{"compound": "BaCu2GeS4", "space_group": "P3121", "method": "r²SCAN+rVV10", "remark": "another defect is cheaper", "lowest E_f (antisite pair) [eV]": 2.53}
{"compound": "Al₃Co₄Si", "space_group": "P4/mmm, tetragonal", "method": "DFT (r2SCAN)", "lowest E_f (antisite pair) [eV]": -0.24}
{"compound": "YCu2Ga2", "space_group": "I4/mmm", "system": "elements: metals", "method": "DFT (r2SCAN)", "lowest E_f (antisite pair) [eV]": 0.48}
{"compound": "Mg₄N₄Ti", "space_group": "Cmcm, orthorhombic", "system": "elements: metals", "method": "DFT (r2SCAN)", "lowest E_f (antisite pair) [eV]": 1.25}
{"compound": "Al₄CdSSb₄", "space_group": "R3m, rhombohedral", "method": "r²SCAN+rVV10", "lowest E_f (antisite pair) [eV]": 0.69}
{"compound": "Y2TlTe", "space_group": "Cmcm", "method": "r²SCAN+rVV10", "lowest E_f (antisite pair) [eV]": 0.67}
{"compound": "BaO₆Sb₂", "space_group": "P-31m, trigonal", "method": "DFT (r2SCAN)", "lowest E_f (antisite pair) [eV]": 9.87}
{"compound": "chalcopyrite CuAlS2", "space_group": "I-42d", "system": "elements: metals", "method": "DFT (r2SCAN)", "lowest E_f (antisite pair) [eV]": 1.47}
{"compound": "Cu₂In₂S₅Zn", "space_group": "Cm, monoclinic", "method": "r²SCAN+rVV10", "lowest E_f (antisite pair) [eV]": 0.02}
{"compound": "SeSiY₂", "space_group": "I4₁/amd, tetragonal", "method": "r²SCAN+rVV10", "remark": "another defect is cheaper", "lowest E_f (antisite pair) [eV]": 8.83}
{"compound": "Li₃P₂Sr", "space_group": "C2/m, monoclinic", "method": "DFT (r2SCAN)", "lowest E_f (antisite pair) [eV]": 2.40}
{"compound": "DyCuPb", "space_group": "P63mc", "method": "DFT (r2SCAN)", "remark": "another defect is cheaper", "lowest E_f (antisite pair) [eV]": 1.98}